With HSE06 on r²SCAN geometries, we obtain for an O atom (bonded to 2 In and 1 Ga; to 3 In and 1 Ga without the defect; 3.22 Å from the defect) at an O vacancy holding two H (charge +2; as one H on metal and a hydroxyl; the missing O was bonded to 2 In and 1 Ga; nearest metals Ga at 1.8 Å, In at 2.4 Å, Zn at 2.9 Å, In at 3.0 Å and In at 3.7 Å) in amorphous InGaZnO4 (cooled at 270 K/ps) (remark: such values missed their lab check; a learned potential made the glass) a quadrupole coupling C_Q of ¹⁷O of 4.38 MHz.
Calculations on the 14 Zn atoms in amorphous multicomponent oxide with In, Ga and Zn cations in a mole ratio of 2:2:1 (defect-free, melt-quenched sample 1) with LAK on r²SCAN geometries (remark: such values missed their lab check; a learned potential made the glass) yield a mean size of the quadrupole coupling C_Q of ⁶⁷Zn (over all) of 21.2 MHz, a mean size of the quadrupole coupling C_Q of ⁶⁷Zn (over the 11 bonded to 4 O) of 23.5 MHz and a mean size of the quadrupole coupling C_Q of ⁶⁷Zn (over the 3 bonded to 5 O) of 12.9 MHz.